* Au5In20LiNaRh5 (Cm): r2SCAN G 29 GPa, E 78 GPa